Calculated properties

We ran ωB97X-D3(BJ) on the protolytic elimination of HCl from VCl4 + HCOOH to form V(HCOO)Cl3 in the gas phase and found that its V-Cl distance (reacting bond in the first reactant) is 2.12 Å, its V-Cl Mayer bond order (reacting bond in the first reactant) is 1.20, its Hirshfeld charge on the V in the first reactant is 0.34 e, its H-O distance (reacting bond in the second reactant) is 0.97 Å and its H-O Mayer bond order (reacting bond in the second reactant) is 0.95.